DFT results

LAK on r2SCAN geometries run on amorphous indium gallium oxide with an atomic In:Ga ratio of 1:2, Ga atom (bonded to 5 O at 1.86 to 2.16 Å), quenched structure 3, no defects (remark: such values missed their lab check; a learned potential made the glass) finished: C_Q (e²qQ/h) of ⁷¹Ga = 12.9 MHz
PBEsol run on otherwise H-terminated Si(111), band of the symmetric Ge-H stretch of GeH3 bonded to Si (2 modes per cell) at the reacting site after the step Ge2H6(g) → GeH3* + GeH3* (at two neighbouring top atoms (bare Si and bare Si)), cell area 1.2 nm² (remark: the product may have lower forms) finished: intensity-weighted ⟨ν̃_harm⟩ = 2061 cm-1
BEEF-vdW on rev-vdW-DF2 geometries run on bare hexagonal La2O3(0001), ordered monolayer of the thiol C8H18S (R-SH → RS* + H*, R = octyl, H* on a surface anion), 3.74 molecules per nm², 2 per cell (remark: this kind of calculation missed its lab check; such changes were mostly too negative; includes a rearrangement of the surface) finished: ΔΦ (vacuum level shift, no band bending) = -0.32 eV
B3LYP-D4/C-PCM run on third intermediate in the aqueous cleavage of the Si-O bond of Si(OH)2F-OSi(OH)3 (a cluster model of SiO2) by acid hydrolysis with H3O⁺, 4 further explicit waters, etchant at 1 mol/L, associative path; at this point: adduct finished: Si–O distance to the leaving group = 1.936 Å
harmonic transition-state theory on rev-vdW-DF2 run on cyclo[CH2CH2CH2CH2CH2]* → cyclo[CH2CH2CH2CH2CH]* + H* on the Si-terminated HfSi(210) surface (b < c < a setting) (remark: this method missed its lab check on barriers) finished: log10 of the forward rate constant in s⁻¹ at 200 °C = 3.8, log10 of the forward rate constant in s⁻¹ at 300 °C = 5.3, log10 of the forward rate constant in s⁻¹ at 400 °C = 6.3, log10 of the reverse rate constant in s⁻¹ at 300 °C, per site at unit coverages = 9.2, log10 of the reactive sticking probability at 300 °C = -6.3
rev-vdW-DF2 run on clean α-Al2O3(1-102) surface, ordered monolayer of the thiol C6H6S (R-SH → RS* + H*, R = phenyl, H* on a surface anion), areal density 2.74 nm⁻², 2-molecule supercell finished: average number of bonds to the surface = 1 per molecule, average S–Al bond length (molecule–surface) = 2.35 Å
HSE06 on r2SCAN geometries run on MgZnO2:Zr (space group Pmc2₁) with Zr substituting 6.25% of Mg, [Zr_Mg] = 1.3×10²¹ cm⁻³, ordered alloy phase, periodic dopants in the neutral charge state, undoped r2SCAN lattice vectors, spin-orbit effects omitted (remark: not checked against measurements) finished: EF relative to the CB edge (undoped host, rigid bands, equal number of added electrons) = 1.589 eV, Fermi-level density of states N(EF) for the same number of electrons in rigid host bands = 3.3e+21 per eV per cm³
PBEsol run on magnesium cluster (n = 3) on a bare monoclinic-phase HfO2(-111) substrate, lowest-energy geometry found, no chemical reaction with the support (remark: the same calculation in r2SCAN+rVV10 missed its lab check; rests on an intact structure that is metastable against reacting with the surface) finished: Eb = [n E_adatom/slab − E_cluster/slab − (n − 1) E_slab]/n = 0.27 eV, adatom detachment energy (one atom, final state an isolated adatom) = 0.74 eV
r2SCAN+rVV10 run on one HF molecule on free-standing graphene with a 16-atom hole (four rings, fused as in pyrene) whose 10 rim atoms are replaced by O, in its physisorption well finished: maximal single-atom displacement in the host sheet = 0.02 Å, total magnetic moment = 0.00 μB
r2SCAN ΔSCF on r2SCAN+rVV10 geometries run on bare AlN(10-10), As atom (in AsH2; bonded to 2 H, and to 2 Al of the surface) of reacted AsH3 (split into AsH2 (on Al) and H (on N)), coverage 1.08 per nm² (remark: its lab check passed, but had no case like this; its calibration, in a metal, may not carry over; other products may be lower) finished: As 3d5/2 core-level binding energy (CLBE, from the surface's pre-adsorption vacuum level, aligned to one measured peak) = 46.57 eV
transition-state theory on RPBE//r2SCAN+rVV10 run on otherwise H-saturated Ge(001)(2×1), reaction F* + H* → HF(g) (recombinative desorption) at facing atoms of two dimer rows (Ge-F and Ge-H), 2.56 nm² surface cell (remark: r2SCAN+rVV10 missed its lab check on barriers; a state with two lone dangling bonds may have a lower, spin-polarized form) finished: log10 of the rate constant in s⁻¹ at 300 °C = -2.4, log10 of the rate constant in s⁻¹ at 400 °C = 0.0, log10 of the rate constant in s⁻¹ at 500 °C = 1.8
r2SCAN+rVV10//rev-vdW-DF2 run on the reaction AlH3(N(CH3)3)* → AlH2(N(CH3)3)* + H* on Al-terminated θ-CuAl2(001) precovered with 6.2 I per nm², 1.46 nm² cell (remark: the same calculation in rev-vdW-DF2 missed its lab check on clean surfaces' barriers; it binds differently on the clean surface) finished: coverage-induced shift of the transition-state energy from its clean-surface value, both relative to the gas phase = 0.86 eV
r2SCAN run on amorphous In-Ga-Zn oxide (In:Ga:Zn = 1:3:2), Ga atom (with a share of the trapped electrons; neighbours O at 1.85, 1.90 and 1.92 Å; nearest metal Ga at 2.44 Å; 1.75 Å from the defect) at an O vacancy (charge 0; the missing O was bonded to 1 In and 2 Ga; nearest metals Ga at 1.6 Å, Ga at 1.8 Å, In at 2.5 Å, Ga at 3.0 Å and Zn at 3.2 Å) (remark: not checked against measurements; a learned potential made the glass; with the core hole its sign may differ) finished: initial-state contribution to the Ga 1s binding energy shift from the average over Ga atoms in the defect-free film = -0.03 eV, initial-state contribution to the Ga 1s binding energy shift, referenced to the same atom with no defect present = 0.26 eV
r2SCAN+rVV10 on rev-vdW-DF2 geometries run on pristine RuO2(110), ordered monolayer of the amine C12H27N (R-NH2 → RNH2*, R = dodecyl) (remark: not checked against measurements; r2SCAN+rVV10's magnetism here may be an artefact; a small difference, which magnifies errors; at one density or more, without spin, though the layer may be magnetic) finished: differential reaction energy per molecule from 2.55 to 3.40 molecules/nm² (negative = favorable) = -2.4 eV
rev-vdW-DF2 run on hydrogen transfer to the surface (SiH3CH3* → SiH2CH3* + H*) on Si-terminated NbSi2(10-12) with an initial Si adatom density of 13.7 nm⁻², surface cell area 1.53 nm² (remark: this method missed its lab check on clean surfaces' barriers; the layer has a lower arrangement that the search missed) finished: Ea from the adsorbed reactant = 0.65 eV, Ea of the reverse step, with the products adsorbed apart as the reference = 1.47 eV, transition-state energy referenced to the vapor-phase reactant = 0.28 eV
LAK on r2SCAN geometries run on amorphous mixed oxide of indium, gallium and zinc in the atomic proportions 2:1:3, In atom (neighbours O at 2.07, 2.14, 2.17 and 2.23 Å; H at 1.97 Å; nearest metal Zn at 3.22 Å; 1.97 Å from the defect) at an O vacancy holding one H (charge +1; as H on metal; the missing O was bonded to 2 In and 1 Ga; nearest metals In at 2.1 Å, In at 2.3 Å, Ga at 2.7 Å, Zn at 3.0 Å and Ga at 3.2 Å) (remark: such values missed their lab check, which had only other elements; a learned potential made the glass; includes a lasting rearrangement of the glass) finished: indium-115 quadrupolar coupling C_Q = 220 MHz, asymmetry parameter η of the electric field gradient tensor = 0.18